Simulation summary

r²SCAN gives tetragonal YCo4As2 (P42/mnm) a saturation magnetization of 0.71 T and a spin polarization at the Fermi level of -42 %.